Computed values

When a (001) slab of IrCoBi2Se2 [P21] is calculated with r²SCAN, the r²SCAN adsorption energy of CO is -2.01 eV.